DFT results

[DFT (r2SCAN)] monolayer of MoS2, then modified (S replaced by O: 2.9 per nm²), recoil ejection of MoO from the surface, kick along the outward normal to the group MoO as a whole with ligands that it shared with its neighbours, which has 4 Mo-S, 1 Mo-O and 2 O-Mo bonds to the surface and whose Mo lies 1.66 Å below the highest atom, 1.40 nm² cell at 0 K: mean Bader charge of the Mo bonded to it (before the kick) = 1.25 e, mean Bader charge of the O bonded to it (before the kick) = -0.94 e, mean Bader charge of the S bonded to it (before the kick) = -0.55 e
[ωB97M(2) with measured sublimation enthalpies and rev-vdW-DF2's formation energy of the solid] reaction 3 Ir(acac)3(g) + 5 SiH3N(CH3)2(g) → Ir3Si5(s) + 9 CH3CHCH2(g) + 9 CH2CO(g) + 1/4 C2H4(g) + 9/2 CO2(g) + 5 HCN(g) + 15 H2(g), acac: acetylacetonate (remark: the same calculation in ωB97M-V missed its lab check): reaction enthalpy at 298 K = 18.10 eV
[r2SCAN ΔSCF] amorphous InGaZnO4, O atom (neighbours Ga at 1.82 Å (which has 4 O), Zn at 1.92 Å (4 O), Zn at 2.01 Å (4 O); 3.04 Å from the defect) at an O vacancy holding two H (charge 0; as two H on metals; the missing O was bonded to 1 Ga and 3 Zn; nearest metals Zn at 1.7 Å, Zn at 1.9 Å, Zn at 2.5 Å, Ga at 3.1 Å and In at 3.4 Å) (remark: not checked against measurements; a learned potential made the glass): core-level O 1s binding-energy shift (relative to its element's mean in the defect-free film) = -0.40 eV
[DD-RSH-CAM] ordered In0.125Al0.875N (Cm, No. 8), phosphorus on the nitrogen site, ordered compound, not a random alloy, Wyckoff site 2a, 4 × Al at d_avg = 1.94 Å: emission width at 300 K (electron capture at charge +1) = 0.59 eV
[RPBE] single Cu adatom at a B-type step on Cu(111) with Al in every other edge site (remark: the same calculation in r2SCAN+rVV10 missed its lab check on metal adatoms; the added element's arrangement is assumed): adsorption energy at the step's foot, from the free atom (negative if bound) = -2.875 eV
[hybrid DFT (HSE06)] B4 ZnO, manganese on the zinc site, charge +2, spin 3/2, about Cs symmetry, nucleus: Zn with 4 O at 1.93 to 2.15 Å, 3.27 Å from the atom with the most spin (remark: the isotropic part lacks core polarization): principal ⁶⁷Zn hyperfine value (smallest in size) = 1.39 MHz, principal ⁶⁷Zn hyperfine value (middle in size) = 1.48 MHz, principal ⁶⁷Zn hyperfine value (largest in size) = 1.99 MHz
[RPBE ΔSCF on r2SCAN+rVV10 geometries] Mo(110) (clean surface), Si atom (in C3H9Si; bonded to 3 C, and to 3 Mo of the surface) of the adsorbed product of the step SiHMe3 → SiMe3* + H*, adsorbate coverage of 0.89 per nm² (remark: its lab check passed, but had no case like this; the product may have lower forms): core-level Si 2p3/2 binding energy (from the Fermi level, calibrated to one measured line) = 99.84 eV
[DFT (r2SCAN)] polar orthorhombic HfO2 with Ti substituting for 12.5% of the cations, (111)-oriented film, ε = 0% (biaxial), one Hf28Ti4O64 special quasirandom structure, monodomain, x1 along the long cell axis, x3 along P referenced to fluorite (remark: not checked against measurements): piezoelectric constant e33 = -2.15 C/m², piezoelectric constant e31 = -4.05 C/m², piezoelectric constant e32 = -2.50 C/m², piezoelectric constant e15 = -0.64 C/m², piezoelectric constant e24 = 0.57 C/m²
[rev-vdW-DF2 on r2SCAN+rVV10 geometries] amorphous Ta3N5, reaction Ta-N + HF → Ta-F + H-N of one molecule with one Ta-N bond, at one 1.91 Å bond picked for a low product, with the attacked Ta bonded to 4 N, and the leaving N to 3 Ta at angles of 109° and 133° to the bond (remark: the same calculation in r2SCAN+rVV10 missed its lab check on reaction energies; a learned potential made the glass; other bonds change too; the search is unsure in glasses with a metal; the molecule splits at another bond first; the attacked bond doesn't fully break): reaction energy (from the free gas and the empty glass, negative if favourable) = -1.64 eV
[one-shot HSE06 on r2SCAN+rVV10 orbitals and geometries] slab model of the tetragonal HfO2 (112) surface (P42/nmc, free-standing, 8 cation layers), indexing cell 3.6 × 3.6 × 5.2 Å, biaxial strain: +1.5%, adsorbates: none (remark: this method missed its lab check; it may have no barrier to the lower form; only metastable; the k-mesh can miss a band edge): ionisation energy (from the bulk band edge, face with the higher vacuum level) = 7.84 eV, ionisation energy (from the bulk band edge, face with the lower vacuum level) = 7.04 eV
[DFT (LDA)] Pca21-phase Hf0.5Zr0.5O2 doped with 6.25% Gd and 6.25% Sc (cation-site basis) and containing 3.12% compensating O vacancies (O-site basis), cell and ions relaxed to zero stress, single Hf14Zr14Gd2Sc2O62 SQS cell, single-domain state, 1 along the long axis, 3 along P measured from the fluorite phase (remark: not checked against measurements; the polar phase is strongly distorted): elastic constant C44 = 63 GPa, elastic constant C55 = 58 GPa, elastic constant C66 = 87 GPa
[RPBE on rescaled PBEsol geometries] TiN (Fm-3m), A step (close-packed, with a square microfacet) on the N-ended (111) surface, unreconstructed, one layer high, from the vicinal (112) surface with terraces 6.9 Å wide, second lowest-energy edge termination in PBEsol at midway chemical potentials, whose least coordinated atom is Ti with 3 neighbours, with 1.3 fewer N atoms per period than the crystal and its terraces would have (remark: the same calculation in r2SCAN+rVV10 missed its lab check; a single point with large forces left, so relaxing it would change the energy; the unreconstructed terrace may be unstable against steps): step formation energy per period (chemical potentials midway between the pure elements' limits) = -474 meV, step formation energy per length (chemical potentials midway between the pure elements' limits) = -156.5 meV/Å, step formation energy per period (Ti-rich, at pure Ti's chemical potential) = -2520 meV, step formation energy per period (N-rich, at pure N's chemical potential) = 1572 meV
[scalar-relativistic r2SCAN] an isolated pair of neutral V and Ba atoms, lowest electronic state found, positive if the Ba end is positive: dipole moment (2.2 Å apart) = 3.97 D, dipole moment (2.4 Å apart) = 2.60 D
[r2SCAN+rVV10] HCl on the bare GaSb(110) surface, molecularly adsorbed at 0.63 per nm²: net Bader charge on the adsorbate = -0.09 e, vacuum level shift on adsorption = -0.01 eV
[optB88-vdW//rev-vdW-DF2] conversion of surface-bound cyclo[C(CH2CH3)(O)CHCHCHCH] to cyclo[C(CH2CH3)(O)CCHCHCH] by O adatoms, with OH* as co-product, on Ru(10-15) (remark: the same calculation in rev-vdW-DF2 missed its lab check): activation barrier from the separately adsorbed reactants = 1.67 eV
[hybrid DFT (HSE06)] F on Se's site beside a vacancy of Se in the same plane in free-standing monolayer 2H-WSe2 (remark: the same atoms are lower as another defect; the spin is unsure; such sites, shapes and spins missed their lab check): net spin moment (charge -1) = 2 μB
[transition-state theory on rev-vdW-DF2//r2SCAN+rVV10] dimer-reconstructed Si(100)-(2×1) surface with each dimer atom capped by one Cl, etch step (*Si)2(*SiCl)Si• + BCl3(g) → (*Si)2(*SiCl)SiCl + BCl2(g) (the dangling bond taking Cl from BCl3), cell area 1.18 nm² (remark: r2SCAN+rVV10 missed its lab check on barriers; semilocal DFT tends to lower or remove radicals' barriers; the products lie above the transition state): log10 of the rate of crossing the barrier in s⁻¹ (from the gas at 1 Torr, per free site, 25 °C) = -10.3, log10 of the rate of crossing the barrier in s⁻¹ (from the gas at 1 Torr, per free site, 250 °C) = -4.9, log10 of the rate of crossing the barrier in s⁻¹ (from the gas at 1 Torr, per free site, 600 °C) = -1.7, log10 of the rate constant of crossing the barrier in s⁻¹ (from the adsorbed state, 25 °C) = -4.1, log10 of the rate constant of crossing the barrier in s⁻¹ (from the adsorbed state, 250 °C) = 3.1, log10 of the rate constant of crossing the barrier in s⁻¹ (from the adsorbed state, 600 °C) = 7.0
[rev-vdW-DF2] splitting of chemisorbed CH3CH2CH2CH into adsorbed CH3CH2CH2C and a hydrogen adatom on Si-terminated C54-type TiSi2(111) (remark: this method missed its lab check): activation barrier from the adsorbed reactant = 0.57 eV
[r2SCAN on r2SCAN+rVV10 geometries] β-Si3N4(0001) with 6.0 NH2 and 6.0 NH per nm², surface N atom (bonded to 2 H and Si, and to F of the adsorbate; donating an H bond to F; level with the adsorbate-free surface's top heavy atom) beside reacted ClF3 (split into ClF2 (with no bond to the surface) and F (on N)), coverage 0.67 per nm² (remark: other products may be lower; less sure, as electrons probably drifted into a level that the hole pulls down): Bader charge of N (with the core hole, counting its charge) = -0.90 e
[CCSD(T)//ωB97X-D3(BJ)] gas-phase dissociative electron attachment e⁻ + TaO(OMe) → TaO + OCH3⁻ (remark: not checked against measurements): thermochemical threshold energy at 0 K = 3.11 eV
[r2SCAN+rVV10] free-standing (011) slab of polar orthorhombic (Pca21) Hf0.5Zr0.5O2 with 8 cation layers, polar axis c, Hf and Zr in alternate planes, with 1 × (O replaced by N on the positive face and O replaced by F on the negative face) per 37 Å² cell (remark: not checked against measurements): mean bond length of F bound to 2 cations (at the polarization's negative face) = 2.20 Å, mean Bader charge of F bound to 2 cations (at the polarization's negative face) = -0.79 e, mean bond length of O bound to 2 cations (at the polarization's negative face) = 2.03 Å, mean Bader charge of O bound to 2 cations (at the polarization's negative face) = -1.27 e, mean bond length of O bound to 3 cations (at the polarization's negative face) = 2.11 Å, mean Bader charge of O bound to 3 cations (at the polarization's negative face) = -1.31 e
[B2GP-PLYP-D3(BJ)//ωB97X-D3(BJ)] gaseous Hf(OMe)4(OH2), name: aquatetramethoxohafnium (remark: not checked against measurements): vertical ionization energy = 9.31 eV, adiabatic ionization energy = 8.45 eV
[B2GP-PLYP-D3(BJ)//ωB97X-D3(BJ)] gas-phase dissociation SbMe2(NCO) → SbMe2 + NCO (remark: not checked against measurements): bond dissociation energy at 0 K = 3.64 eV
[scalar-relativistic PBE0] isolated neutral Mg–Ag atom pair, lowest electronic state found, relative to the separated-atom limit (remark: not checked against measurements): interaction energy (0.2 Å apart) = 10224.2 eV, interaction energy (0.25 Å apart) = 6275.1 eV, interaction energy (0.3 Å apart) = 4124.3 eV, interaction energy (0.35 Å apart) = 2872.3 eV, interaction energy (0.4 Å apart) = 2058.3 eV, interaction energy (0.45 Å apart) = 1483.2 eV